DFT results

Q: What does r²SCAN give for LiYB in Cmcm?
A: The mass per unit volume is 3.08 g/cm^3, the energy relative to the most stable decomposition products is 24 meV per atom, the cohesive energy per atom is 4.25 eV per atom and the DOS at the Fermi level is 0.56 per eV per atom.

In the lab, BaSiO3 (amorphous) shows a refractive index of 1.646 (at 589 nm).
Q: What does r²SCAN, of the electrons alone, at long wavelengths give for BaSiO$_{3}$ in C2/c?
A: The birefringence is 0.033 and the optical refractive index is 1.642.